Computed values

When tetragonal Y2NiPt4Si3 (P-4m2, no. 115) is calculated with r2SCAN, the Vzz(Y) is 2.71 ×10²¹ V/m², the asymmetry parameter of the electric field gradient at Y is 0.06, the Vzz(Ni) is -0.93 ×10²¹ V/m², the asymmetry parameter of the electric field gradient at Ni is 0.00, the abs(CQ) for Ni is 3.66 MHz and the highest nuclear quadrupole resonance frequency of nickel is 1.83 MHz. We ran r2SCAN on trigonal NaLi2AcAs2 (P-3m1, no. 164) and found that its Vzz(Na) is -0.037 ×10²¹ V/m², its asymmetry parameter of the electric field gradient at Na is 0.00, its abs(CQ) for Na is 0.092 MHz, its highest nuclear quadrupole resonance frequency of sodium is 0.046 MHz, its Vzz(Li) is 0.029 ×10²¹ V/m² and its asymmetry parameter of the electric field gradient at Li is 0.00. When tetragonal Y2MnAlC (P4/mmm, no. 123) is calculated with r2SCAN, the Vzz(Al) is -0.42 ×10²¹ V/m², the asymmetry parameter of the electric field gradient at Al is 0.00, the abs(CQ) for Al is 1.50 MHz, the highest nuclear quadrupole resonance frequency of aluminum is 0.450 MHz, the Vzz(C) is -0.79 ×10²¹ V/m² and the asymmetry parameter of the electric field gradient at C is 0.00. We ran r2SCAN on YCuPH (P4/nmm) and found that its Vzz(Y) is 4.56 ×10²¹ V/m², its asymmetry parameter of the electric field gradient at Y is 0.00, its Vzz(Cu) is 0.29 ×10²¹ V/m², its asymmetry parameter of the electric field gradient at Cu is 0.00, its abs(CQ) for Cu is 1.57 MHz and its highest nuclear quadrupole resonance frequency of copper is 0.783 MHz. We ran r²SCAN+rVV10 on orthorhombic La5Ge2Se2 (Cmce, no. 64) and found that its Vzz(Ge) is 9.05 ×10²¹ V/m², its asymmetry parameter of the electric field gradient at Ge is 0.32, its abs(CQ) for Ge is 42.9 MHz, its highest nuclear quadrupole resonance frequency of germanium is 7.09 MHz, its Vzz(Se) is -3.02 ×10²¹ V/m² and its asymmetry parameter of the electric field gradient at Se is 0.64. When monoclinic K3YU2S6 (C2/m, no. 12) is calculated with r²SCAN+rVV10, the Vzz(Y) is 1.65 ×10²¹ V/m² and the asymmetry parameter of the electric field gradient at Y is 0.10. We ran r2SCAN on monoclinic Ba3Ag2Ga4 (C2/m, no. 12) and found that its Vzz(Ag) is 15.4 ×10²¹ V/m² and its asymmetry parameter of the electric field gradient at Ag is 0.21. We ran r2SCAN on tetragonal Mn3B (I-4, no. 82) and found that its Vzz(B) is 0.55 ×10²¹ V/m², its asymmetry parameter of the electric field gradient at B is 0.66, its abs(CQ) for B is 0.544 MHz and its highest nuclear quadrupole resonance frequency of boron is 0.291 MHz.